Computed values

| crystal | symmetry | method | remark | bulk elastic modulus [GPa] |
|---|---|---|---|---|
| Lu2ZrRh | P4/mmm | DFT (PBEsol) | - | 89 |
| LaPd₂Sn | R3̄m | PET-OMat-S (machine-learned potential) | - | 78 |
| Mn₃Ni₂ | P4/mmm | DFT (r2SCAN) | doubtful | 122 |
| La₂Cu₂GeAl | P6̄m2 | DFT (PBEsol) | - | 74 |
| ScPtPdIn | F4̄3m | hybrid DFT (HSE06) | - | 142 |
| ScTaP2 | P4/mmm | SevenNet-0 (machine-learned potential) | - | 148 |
| LiRuO₃ | P2₁/m | MACE-MPA-0 (machine-learned potential) | doubtful: it relaxed to a cell whose proportions differ from the given one's by over 8% | 66 |
| LuZnPO | R3̄m | DFT (PBEsol) | - | 114 |
| Sn₃S₅Te | P31m | r2SCAN+D3(BJ) | - | 32 |
| NbCoSi | F-43m | DFT (PBEsol) | - | 210 |
| MoAlO₄ | Cmmm | DFT (PBEsol) | - | 244 |
| RbCaSbCl₆ | P312 | DFT (PBEsol) | - | 13 |
| V₄AlZn₅ | P1 | DFT (PBEsol) | - | 137 |
| Sc₃Sb₂Te | P3̄m1 | SevenNet-0 (machine-learned potential) | - | 56 |
| Mg₂ZrSO₃ | Cm | MACE-MPA-0 (machine-learned potential) | - | 80 |
| Cs2RbBi3Te2SSe3 | P1 | DFT (PBEsol) | - | 31 |
| Ca₂AsCl | P4/mmm | PET-MAD-S 1.6 (machine-learned potential) | - | 44 |
| MnTaGaC | P3̄m1 | MACE-MPA-0 (machine-learned potential) | - | 169 |
| HgSc₂Se₄ | P4̄2m | DFT (PBEsol) | - | 26 |
| V3Mo | Fm-3m | DFT (PBEsol) | - | 217 |
| SrLaAg₂Ga₂ | P3̄m1 | SevenNet-0 (machine-learned potential) | - | 43 |
| TaVMoRu | P4mm | DFT (PBEsol) | - | 257 |
| Al₃B₂As₅ | Imm2 | PBE0 | - | 95 |
| ordered GaI₁.₅Br₀.₅ | C2 | r2SCAN+D3(BJ) | doubtful: it relaxed to a cell whose proportions differ from the given one's by over 8% | 9 |